DFT results

monoclinic HfO2 (P21/c), interstitial Cu, net spin 0 μB at charge +1 and 1 μB at charge 0 / DFT-r2SCAN (remark: one charge is never the lowest (negative U); the host also self-traps holes; from an extrapolated curve; such barriers missed their lab check, and real ones can be far lower) / activation barrier for capture of a hole at charge 0, Marcus model 2.25 eV